Calculated properties

DFT (r2SCAN) gives AmSi2O2N2 (space group P1) a modulus of the Am atomic spin moment with SO coupling of 6.02 μ_B and a net spin magnetisation including spin-orbit coupling of 6.86 μB per formula unit. r2SCAN+rVV10 shifted to the HSE06 gap predicts that HgSe (space group Pnma) has a calculated absorption onset energy minus bandgap of 0.01 eV, a photon energy hν at the 10 per micron onset of direct absorption of 2.01 eV, a direct-transition absorption coefficient α(589 nm) of 11 per μm and an ideal solar cell efficiency η (thickness L = 0.5 μm, direct absorption) of 24.8 %. r2SCAN+U gives Ni3Sn(PO4)4 (space group Pm) an ω_p of 0.56 eV, a root-mean-square Fermi velocity of 1.44 ×10⁵ m/s, a resistivity–mean free path product (ρλ) of 238 ×10⁻¹⁶ Ω m², an ω_p,min of 0.38 eV, a maximum plasma frequency of 0.80 eV and a ρλ product along the best axis of 128 ×10⁻¹⁶ Ω m². r2SCAN+U gives GaVO3 (space group P2_1/m) a second-order elastic constant C46 of 22.8 GPa. DFT (r2SCAN) gives TaCo (space group Pnma) a n(Ta 5d) per atom summed over filled states of 4.1, a DOS-weighted average of E − E_F over occupied Ta 5d states of -2.77 eV, a n(Co 3d) per atom summed over filled states of 7.8 and a DOS-weighted average of E − E_F over occupied Co 3d states of -2.41 eV. DFT (r2SCAN) predicts that Y3Mg3Zn2Al (space group P-62m) has a N_4d(E_F) of Y in states/(eV·Y atom) of 1.40, a N_3d(E_F) of Zn in states/(eV·Zn atom) of 0.013 and a N_3p(E_F) of Al in states/(eV·Al atom) of 0.35. r2SCAN+rVV10 gives NH4TiOF3 (space group Pma2) an energy above the hull (EAH) of 44 meV atom⁻¹, a cohesive energy of the solid of 4.47 eV/atom and a D_calc of 2.61 g/cm3. DFT (r2SCAN) predicts that Pt2AuZn3 (space group P4/mmm) has a calculated E_g (with SOC) of 0.00 eV. DFT (r2SCAN) gives CrNi3Rh12 (space group P4/mmm) an ω_p of 6.18 eV, a root-mean-square Fermi velocity of 4.57 ×10⁵ m/s, a resistivity–mean free path product (ρλ) of 6.31 ×10⁻¹⁶ Ω m², an ω_p,min of 5.68 eV, a maximum plasma frequency of 6.41 eV and a ρλ product along the best axis of 5.87 ×10⁻¹⁶ Ω m². DFT (r2SCAN) predicts that Y3Pd2Ga4 (space group C2/m) has an ω_p of 3.60 eV, a root-mean-square Fermi velocity of 4.54 ×10⁵ m/s, a resistivity–mean free path product (ρλ) of 18.5 ×10⁻¹⁶ Ω m², an ω_p,min of 2.77 eV, a maximum plasma frequency of 4.53 eV and a ρλ product along the best axis of 12.5 ×10⁻¹⁶ Ω m². DFT (r2SCAN) predicts that SrAl2As2O7 (space group R32) has an electric field gradient V_zz at Sr of -2.47 ×10²¹ V/m², an electric field gradient asymmetry η at the strontium nucleus of 0.00, a magnitude of C_Q(Sr) of 18.2 MHz, a position of the highest-frequency peak in the strontium NQR spectrum of 3.03 MHz, an electric field gradient V_zz at Al of -1.56 ×10²¹ V/m² and an electric field gradient asymmetry η at the aluminum nucleus of 0.00. DFT (r2SCAN) gives HfTi2Ni3PdAs4 (space group Pm) a DOS at E_F of 0.15 per eV per atom. r2SCAN+U predicts that Ba2LaCo2TaO8 (space group P2/m) has a maximum local spin magnetic moment μ_spin within a sphere of 2.46 μ_B. DFT (r2SCAN) gives ordered Mg0.5Zn0.5Au7 (space group P4/mmm) a real part of the dielectric constant at a wavelength of 633 nm of -13 and an imaginary dielectric function ε_2(633 nm) of 3.8. DFT (r2SCAN) predicts that tin-119 Mössbauer spectra of Sr3Pd6Sn2 (space group Im-3m) has a Sn Mössbauer shift δ (w.r.t. CaSnO3 or SnO2) of 1.72 mm/s, a Sn quadrupole splitting of -0.72 mm/s, an electric field gradient V_zz at Sn of 8.68 ×10²¹ V/m² and an electric field gradient asymmetry η at the tin nucleus of 0.00. hybrid DFT (HSE06) gives double perovskite Sr2FeIrO6 (space group C2/m) a calculated electronic band gap of 0.00 eV.